DFT results

When monoclinic SnGeSb$_{4}$Te$_{8}$ (Cm) is calculated with rev-vdW-DF2, the mean distance from Te to its 3 nearest neighbours is 3.035 Å.
When monoclinic PtMo$_{3}$Te$_{5}$Se$_{3}$ (Pm) is calculated with rVV10, the mean distance from Te to its 3 nearest neighbours is 2.791 Å and the mean distance from Se to its 3 nearest neighbours is 2.596 Å.
When Bi2Sb2Se3Te2S (Pm) is calculated with PBE+D3(BJ), the mean distance from Te to its 3 nearest neighbours is 2.993 Å and the mean distance from S to its 3 nearest neighbours is 2.926 Å.
When monoclinic Au$_{2}$P$_{3}$TeI$_{2}$ (Pm) is calculated with DFT-PBE, the mean distance from Te to its 3 nearest neighbours is 2.651 Å and the mean distance from P to its 3 nearest neighbours is 2.379 Å.